Simulation summary

At the B2GP-PLYP-D3(BJ)//ωB97X-D3(BJ) level, gaseous OsCp (name: (cyclopentadienyl)osmium) (remark: not checked against measurements; a structure keeps a stray imaginary mode) shows an adiabatic ionization energy of 6.11 eV and a vertical electron affinity of 0.68 eV.

According to r²SCAN-D4//ωB97X-D3(BJ), gaseous NF2Br (name: bromodifluoroamine) (remark: not checked against measurements) has an adiabatic ionization energy of 10.67 eV, a vertical electron affinity of 0.61 eV and an adiabatic electron affinity (the anion is in loosely held pieces) of 2.59 eV.